r²SCAN gives Cu9In2Sr in P4/mbm, tetragonal an incompressibility of 106 GPa. r²SCAN predicts that B4Ti3 in Immm, orthorhombic has a calculated bandgap of 0.00 eV. PBEsol gives NiCu44Ge5 in Pmm2 a formation energy per atom of 0.01 eV atom⁻¹. r2SCAN+rVV10 gives NaHf4Cu2Si4P2Se2Cl in I4/mmm a shear modulus of 46 GPa and a Young's modulus of elasticity of 116 GPa.